HfCl2 (No. 166) by r2SCAN with spin-orbit coupling -> band gap with spin-orbit coupling in r2SCAN 0.97 eV
Be2PoTe (P3m1) by r2SCAN with spin-orbit coupling -> band gap with spin-orbit coupling in r2SCAN 1.55 eV
TlAlO2 (R32) by r2SCAN with spin-orbit coupling -> band gap with spin-orbit coupling in r2SCAN 2.73 eV
PbZnF6 (R-3) by r2SCAN with spin-orbit coupling -> band gap with spin-orbit coupling in r2SCAN 2.57 eV